- TiSiO4 [P2]: r²SCAN (remark: doubtful) directionally averaged hole effective mass (harmonic mean) 2.329 mₑ